Calculated properties

MACE-MPA-0 (machine-learned potential) run on hexagonal Pt2Si3 in P63/mmc, hexagonal, neutral silicon vacancy (VSi) (6-fold site), 40-atom host supercell, Pt-rich regime finished: E_form = -0.07 eV
DFT (PBE) run on (110) tetragonal RhPt surface in P4/mmm, tetragonal, film thickness 7.7 Å finished: electronic density of states near the Fermi level (within about 0.2 eV) = 1.596 states/eV per atom
DFT-LDA run on α-NiS in P63/mmc, (10-10) surface, 11.8 Å film (remark: doubtful: it includes the strain energy of another functional's geometry) finished: γ_surf = 0.92 J/m²
PET-OMat-S (machine-learned potential) run on monoclinic ordered Sn0.5Ge1.5SiN4 in Pm, monoclinic, neutral nitrogen vacancy (VN) (site 2 of 8), vs. pure elements, 28 atoms/cell finished: E_form = 1.74 eV
revPBE run on monoclinic Zr2TaTiSi8 in Cm, monoclinic finished: electronic density of states near the Fermi level (within about 0.4 eV) = 0.356 states/eV per atom
WC run on trigonal ordered Sn0.25Si0.75 in P-3m1, trigonal, phosphorus substitutional on silicon (PSi) (next to 4 Si), substituted fraction x = 1/24 (remark: doubtful: it includes the strain energy of another functional's geometry) finished: substitution energy E_sub = 0.18 eV
DFT (r2SCAN) run on (010) monoclinic Pb6SeS5 surface in C2/m, monoclinic, film thickness 19.2 Å finished: calculated energy gap = 0.51 eV
optB88-vdW run on monoclinic PtSSe in P21/m, monoclinic, nanosheet, 1 monolayer finished: CBM depth below vacuum = 4.61 eV
PBE+D2 run on 3R-MoSSe, nanosheet, 3 monolayers (remark: doubtful) finished: CBM depth below vacuum = 5.44 eV
DFT (PBEsol) run on (110) cubic TiMoRe2 surface in Fm-3m, cubic, film thickness 4.4 Å finished: electron work function = 4.23 eV
rVV10 run on WSTe in R3m, sheet, 2 layers (remark: doubtful) finished: electron work function = 3.13 eV
DFT (PBEsol) run on cubic Ta3Sn in Pm-3n, cubic finished: heat of formation = -0.09 eV/atom
DFT (r2SCAN) run on rhombohedral ordered InP0.5Sb0.5 in R-3m, rhombohedral finished: electronic density of states near the Fermi level (within about 0.2 eV) = 0.452 states/eV per atom, Fermi-surface average of vF = 8.059 10⁵ m/s
DFT (PBEsol) run on Al2Ga4P3As3 in P1 finished: Vickers hardness predicted by an empirical model = 6.926 GPa, isotropic aggregate VP = 5.749 km/s, polycrystalline shear wave velocity = 3.305 km/s, θD from elastic constants = 393.4 K
DFT-LDA run on γ-SnF2 in P41212, In substituting for Sn, 1 in 8 finished: net μ_spin per cell = 1 μB, max. atomic spin moment ms = 0.761 μB
DFT (PBEsol) run on (010) monoclinic Au3Ag surface in C2/m, monoclinic, film thickness 4.3 Å finished: electron work function = 5.09 eV
PBE+D3(BJ) run on hexagonal MoSeTe in P63mc, hexagonal, nanosheet, 1 monolayer (remark: doubtful) finished: VBM depth below vacuum = 4.74 eV
RPBE run on trigonal PdTeSe in P3m1, trigonal, phosphorus substitutional on selenium (PSe), x_P = 11.1% finished: electronic density of states near the Fermi level (within about 0.4 eV) = 0.431 states/eV per atom
DFT (PBE) run on rhombohedral B6P in R-3m, rhombohedral, neutral boron vacancy (VB) (next to 5 B and 1 P), 28-atom host supercell, P-rich regime finished: E_form = 4.53 eV
HSE06@PBE run on YAlO3, slab model of the (11-20) surface, roughly 11 angstroms thick, using the ordered phase's crystallographic axes, outermost oxygen atoms replaced by selenium finished: CBM depth below vacuum = 3.76 eV
PET-OMat-S (machine-learned potential) run on rhombohedral ordered AlP0.5As0.5 in R3m, rhombohedral, neutral aluminum-on-phosphorus antisite (AlP) (site 2 of 2), vs. pure elements, 32 atoms/cell finished: E_form = 3.82 eV
PBE+D3(BJ) run on rhombohedral GaS in R-3m, rhombohedral, nanosheet, 3 monolayers finished: CBM depth below vacuum = 4.00 eV
DFT (r2SCAN) run on trigonal Ga2AlAs2Sb in P3m1, trigonal, zinc substitutional on gallium (ZnGa) (next to 1 As and 3 Sb), x_Zn = 5.56% finished: a-axis length = 4.105 Å, lattice constant c = 10.16 Å, average nearest-neighbor distance at the 4-coordinate dopant site = 2.519 Å, ΔV_atom/V_atom = -0.312 %
DFT (r2SCAN) run on SnSiTe, germanium substitutional on silicon (GeSi) in a sheet, x_Ge = 12.5% finished: electronic density of states near the Fermi level (within about 0.4 eV) = 0.385 states/eV per atom